DFT results

amorphous In-Ga-Zn-O (In:Ga:Zn = 2:1:3), O atom (bonded to 2 In and 1 Ga at 1.86 to 2.18 Å), undefected host, quenched structure no. 7; r2SCAN (remark: such values missed their lab check; a learned potential made the glass); ¹⁷O quadrupolar coupling constant C_Q 4.03 MHz; asymmetry ηQ of the quadrupole coupling tensor 0.44
bare α-Al2O3(0001), band of the Hf-Cl stretch of Cl bonded to Hf (mixed with the motion of the slab's own bonds; 2 modes per cell) at the reacting site before the step HfCl3* → HfCl2* + Cl* (earlier: HfCl4 dissociates at its bond to Cl), 1.4 nm² cell; PBEsol (remark: such values missed their lab check in r2SCAN+rVV10; other bonds also changed, which the equation doesn't show; less sure, as it couples to atoms that were held); ω_harm (intensity-weighted mean) 375 cm-1
diffusion of the pair of substitutional P and a vacancy on Si sites along the (112)[1-10] symmetric tilt grain boundary in C11b MoSi2; PBEsol (remark: not checked against measurements); migration barrier Em, [1-10] direction 1.90 eV; migration barrier Em, [11-1] direction 2.59 eV; excess migration barrier over bulk for the easiest direction 1.07 eV; migration barrier in the easiest direction minus the bulk's, plus the segregation energy -1.01 eV
HfZrO4 (Pc), F on O's site next to F on O's site, polar orthorhombic phase, Hf and Zr in alternate (001) planes, charge -1, spin 1/2, on the O site with 1 Hf and 2 Zr at a mean 2.11 Å and the O site with 1 Hf and 2 Zr at a mean 2.11 Å, about C1 symmetry, nucleus: Hf with 7 O at 2.04 to 2.23 Å, 3.5 Å from the atom with the most spin; DD-PBE0 on HSE06 geometries (remark: this charge is never the stable one); N↑ − N↓ in the atom's Voronoi cell 0.059 electrons
amorphous In-Ga-Zn-O (In:Ga:Zn = 10:1:1), O atom (of those within 4 Å) whose 1s level changes most at interstitial H (charge -1); HSE06 on r2SCAN geometries (remark: such values missed their lab check; a learned potential made the glass; some sites aren't minima in HSE06; some sites include a lasting rearrangement of the glass; most sites probably have a lower form); average absolute quadrupolar coupling constant C_Q of O-17, 4 sites bonded to 4 In 2.01 MHz
Ge(110), with one F on each top Ge atom, etch step (*Ge)GeF3 + Br(g) → *Ge• + GeBrF3(g) (Br• breaking the last Ge-Ge back bond; once the site has reacted with 2 F2), 1.36 nm² cell; transition-state theory on HSE06-D3(BJ)//r2SCAN+rVV10 with a ωB97M-V cluster correction (remark: r2SCAN+rVV10 missed its lab check on barriers; semilocal DFT tends to lower or remove radicals' barriers); log10 k (k in s⁻¹) at 25 °C, starting from the adsorbed state 5.5; log10 k (k in s⁻¹) at 250 °C, starting from the adsorbed state 8.4
the gas-phase protolysis PtCl2(CO)2 + CH3CH2OH → Pt(CH3CH2O)Cl(CO)2 + HCl; ωB97M-V//ωB97X-D3(BJ) (remark: this method missed its lab check on transition metals' reaction enthalpies); molar reaction enthalpy ΔrH at T = 298 K 74.0 kJ/mol; ΔG of reaction at 100 °C and 1 bar 83.0 kJ/mol; ΔG of reaction at 200 °C and 1 bar 85.7 kJ/mol; ΔG of reaction at 300 °C and 1 bar 88.4 kJ/mol; ΔG of reaction at 400 °C and 1 bar 91.0 kJ/mol
ZnF2(110) with one added ZnF2 unit, ligand transfer F* + TiCl4 → Cl* + TiFCl3, which hands Cl to the added Zn atom (originally bonded to 5 F), 1.65 nm² cell; r2SCAN+rVV10 (remark: not checked against measurements); adsorption energy before reaction (negative if bound) -1.76 eV; reaction energy from the separated reactants to the adsorbed products, before desorption -1.27 eV; ΔE (separated reactants → separated products, most stable surface structure found) -0.62 eV
a single Ni adatom on Zr(0001); PBEsol (remark: the same calculation in r2SCAN+rVV10 missed its lab check on metal adatoms; one such structure, met by chance); adsorption energy vs. the gas-phase atom in the incorporated or restructured geometry -5.948 eV
(001) face of fluorinated anatase TiO2 with a terminal F coverage of 4.7 per nm², etch step HF(g) → F (on 1 Ti) + H (on 1 O), with the surface's Ti-F formed (HF splitting its H-F bond, starting over Ti and O), 1.28 nm² slab cell; r2SCAN+rVV10; q_Bader(Ti, reacting atom) at the TS 2.37 e; q_Bader(O, reacting atom) at the TS -1.14 e; q_Bader(F, reacting atom) at the TS -0.72 e; q_Bader(H, reacting atom) at the TS 0.71 e
prereaction complex for the ligand exchange NiCl2(g) + Al(C2H5)3(g) → Ni(C2H5)Cl(g) + Al(C2H5)2Cl(g), on the triplet surface; ωB97X-D3(BJ); nickel–chlorine distance for the bond that the reaction cleaves 2.18 Å; Ni-Cl Mayer bond order (bond broken by the reaction) 0.59; aluminum–carbon distance for the bond that the reaction cleaves 1.95 Å; Al-C Mayer bond order (bond broken by the reaction) 1.07; r(Ni–C) for the bond made in the reaction 3.38 Å; Mayer bond order (MBO) of the Ni–C bond created during the reaction 0.00
bare Mo(110), C atom (in C2H6Al; bonded to 3 H and Al, and to Mo of the surface) of the adsorbed product of the step AlHMe2 → AlMe2* + H*, coverage 0.89 per nm²; PBEsol ΔSCF on r2SCAN+rVV10 geometries (remark: its lab check passed, but had no case like this; the product may have lower forms); C 1s core-level binding energy relative to EF (calibrated against one experimental peak) 283.46 eV
bare m-ZrO2(-111) surface, surface Zr atom (bonded to 6 O, and to N of the adsorbate; 0.9 Å below the adsorbate-free surface's top heavy atom) beside intact adsorbed trisilylamine, surface concentration Γ = 0.75 nm⁻²; HSE06 ΔSCF on r2SCAN+rVV10 geometries (remark: its lab check passed, but had no case like this; its calibration, in a metal, may not carry over; at best metastable, as a reacted form is lower; less sure for a transition metal in a compound); binding energy Eb of the zirconium 3d5/2 level with respect to the vacuum level of the surface without adsorbates (calibrated to one measured line) 186.69 eV
shorted FeCAP made of (111)-oriented Pca21 HfO2 and Ru(0001) electrodes, 6 cation planes thick, hcp Ru strained to fit the film, abrupt single-domain model, polarization counted from cubic fluorite, with 1/2 O removed and 1/2 N added for each outermost cation at its top interface, polarized toward the top interface, at the interface that the polarization points toward; r2SCAN+rVV10 (remark: not checked against measurements); interfacial separation (outermost film cations to first electrode plane) 2.60 Å; buckling of the first electrode layer 0.15 Å; Q_Bader/A of the electrode's nearer half 0.42 e/nm²; mean N Bader charge (outermost N sites of the film) -1.34 e; mean O Bader charge (outermost O sites of the film) -1.29 e; max. height of film N above the film's terminating cation layer 1.24 Å
amorphous oxide of Ga and Zn in the atomic ratio 2:1, O atom (bonded to 2 Ga and 2 Zn; 2.47 Å from the defect) (the higher in coupling of 2 such) at an O vacancy with one H 2.5 Å away (charge -1; as H on metal; the missing O was bonded to 2 Ga and 2 Zn; the metals nearest to the vacant site are Zn at 1.6 Å, Ga at 2.1 Å, Ga at 2.2 Å, Zn at 2.4 Å and Ga at 3.6 Å); LAK on r2SCAN geometries (remark: such values missed their lab check; a learned potential made the glass; metals trap two of the electrons); ¹⁷O quadrupolar coupling constant C_Q -2.58 MHz
normal Al-O bond at the orthorhombic HfO2(100)/amorphous Al2O3 interface, 1.1 Å into the amorphous Al2O3 from interface 1, total charge 0, reaction: Al-O + H2 → Al-H + H-O; HISS (remark: one path at one site in one model; an end point may not be fully relaxed; may include a change elsewhere in the stack; r2SCAN's zero-point terms may not suit the hybrids; not checked against measurements); saddle-point energy relative to the neutral site and H2 at infinite separation 2.66 eV
Si, pair made of substitutional Bi and the N interstitial, charge +1, spin 1/2, about Cs symmetry, nucleus: Si with 4 Si at 2.34 to 2.36 Å, 5.73 Å from the atom with the most spin, mean of 2 alike; HSE06 (remark: sensitive to the k-mesh; the isotropic part lacks core polarization); ²⁹Si isotropic hyperfine coupling constant -9.04 MHz; ²⁹Si anisotropic hyperfine parameter b (with A∥ = a + 2b) -1.09 MHz
monoclinic HfO2 (P21/c, no. 14), vanadium substitutional on Hf, charge +2, spin 1/2, about C1 symmetry, nucleus: O with 1 V at 1.87 Å and 3 Hf at 2.29 to 2.78 Å, 2.44 Å from the atom with the most spin; HSE06 (remark: a lower, rearranged state exists); ¹⁷O A_iso -21.1 MHz; axial component of the ¹⁷O hyperfine tensor, (A∥ − A_iso)/2 -16.5 MHz; ¹⁷O nuclear quadrupole coupling e²Qq/h 2.20 MHz; asymmetry of the EFG tensor 0.69; N↑ − N↓ in the atom's Voronoi cell 0.100 electrons; spin-up minus spin-down s occupation in the atom's PAW sphere 0.003 electrons
amorphous In-Ga-Zn-O (In:Ga:Zn = 1:1:4), O atom (bonded to 2 Ga and 1 Zn; 2.78 Å from the defect) at interstitial H (charge -1; as a hydroxyl; nearest metals Zn at 2.3 Å, Zn at 2.5 Å, Zn at 2.5 Å, Zn at 2.6 Å and Ga at 2.9 Å); r2SCAN (remark: such values missed their lab check; a learned potential made the glass; it may ionize in a larger cell; metals trap two of the electrons, and in HSE06 such forms are almost never as stable as charge +1; includes a lasting rearrangement of the glass); ¹⁷O quadrupolar coupling constant C_Q 5.36 MHz; asymmetry ηQ of the quadrupole coupling tensor 0.36
an O vacancy with added H near the interface of Al2O3 on As-terminated GaAs(001), 1.8 Å into the amorphous Al2O3 from interface 1, the upper As-terminated (001) face of GaAs against Al2O3; HSE06 (remark: one site in one model; not checked against measurements); H passivation (binding) energy vs. interstitial H at 4.4 Å depth in amorphous Al2O3, EF − EV = 0 in GaAs, positive if bound 0.41 eV; E_bind(H) referenced to H interstitial 4.4 Å deep in a-Al2O3, EF = (EV + EC)/2 of GaAs, positive for binding 0.11 eV; H binding energy (positive if bound) relative to interstitial H 4.4 Å into amorphous Al2O3, Fermi level at the CBM of GaAs 0.11 eV
alpha-AlF3 (R-3c, no. 167), Ag interstitial; DD-RSH-CAM (remark: a lower state may be missing; the carriers may be the host's own; a charge may not be stable; this method missed its lab check on levels); PL band width W(300 K) for electron capture by the +2 state 0.89 eV
diffusion of the pair of substitutional S and a vacancy on Si sites along the (011) twin boundary in MnP-type NiSi; PBEsol (remark: not checked against measurements); ΔE_seg (reference: same defect in bulk NiSi, negative = segregation favored) -0.30 eV
O2_i molecule in a-In-Ga-Zn-O at an In:Ga:Zn atomic ratio of 1:3:2, averaged over sites neighbouring voids; HSE06 (relaxed in HSE06) (remark: a learned potential made the glass; not checked against measurements, and a related check on crystals missed); correlation energy U 0.14 eV
clean (001) surface of InAs in the β2(2×4) structure, reaction PH2C(CH3)3(g) → PHC(CH3)3* + H* (dissociative adsorption) at the two atoms of one dimer (bare As and bare As), top-layer dimer, 2.96 nm² cell; rev-vdW-DF2//r2SCAN+rVV10 (remark: not checked against measurements; the adsorbed state is at another site); adsorption energy before reaction (negative if bound) -0.96 eV